ScPtGaAl (C2/m) was studied in r²SCAN, where its density of states at the Fermi energy including spin-orbit interaction equals 0.38 per eV per atom.
orthorhombic Sr₂Bi₂CuO₆ (Cccm) was studied in r2SCAN+U+rVV10, where its density of states at the Fermi energy including spin-orbit interaction equals 0.09 per eV per atom.
tetragonal Sr₂Pd₄Bi₃As (P-4m2) was studied in r²SCAN, where its density of states at the Fermi energy including spin-orbit interaction equals 0.46 per eV per atom.
Within r²SCAN, tetragonal La₂Pd₄PtSn₃ (P-4m2) is found to have a density of states at the Fermi energy including spin-orbit interaction of 0.56 per eV per atom.
Within r²SCAN, orthorhombic Mg₂Pd₈Te (Immm) is found to have a density of states at the Fermi energy including spin-orbit interaction of 0.33 per eV per atom.
Within r²SCAN, orthorhombic Mg₃NiIr₂ (Cmmm) is found to have a density of states at the Fermi energy including spin-orbit interaction of 0.42 per eV per atom and a binding energy per atom relative to free atoms (SOC included) of 3.99 eV atom⁻¹.
tetragonal La₂PdPt₄Al₃ (P-4m2) was studied in r²SCAN, where its density of states at the Fermi energy including spin-orbit interaction equals 0.40 per eV per atom.
Within r²SCAN, Hf2Ru12P7 (P-6) is found to have a density of states at the Fermi energy including spin-orbit interaction of 0.13 per eV per atom and a binding energy per atom relative to free atoms (SOC included) of 5.94 eV atom⁻¹.
Within r²SCAN, orthorhombic YRuSn (Pnma) is found to have a density of states at the Fermi energy including spin-orbit interaction of 0.62 per eV per atom.
Within r²SCAN, rhombohedral Pt₂AuZn (R-3m) is found to have a density of states at the Fermi energy including spin-orbit interaction of 0.45 per eV per atom.
Within r²SCAN, Cu15AuAl4 (P4/mmm) is found to have a density of states at the Fermi energy including spin-orbit interaction of 0.32 per eV per atom.
Ta5Mo4Cr (P4/mmm) was studied in r²SCAN, where its density of states at the Fermi energy including spin-orbit interaction equals 0.67 per eV per atom.
Within r²SCAN, Ce3Y2ThS6 (C2/m) is found to have a density of states at the Fermi energy including spin-orbit interaction of 0.70 per eV per atom.
Within r2SCAN+rVV10, monoclinic La₄SiSI₂ (P2/m) is found to have a density of states at the Fermi energy including spin-orbit interaction of 0.39 per eV per atom.
Within r²SCAN, monoclinic Ba₂La₃Sn₄ (P2₁/c) is found to have a density of states at the Fermi energy including spin-orbit interaction of 0.25 per eV per atom.
Within r²SCAN, tetragonal Y₂Ir₄CuGa₃ (P-4m2) is found to have a density of states at the Fermi energy including spin-orbit interaction of 0.39 per eV per atom.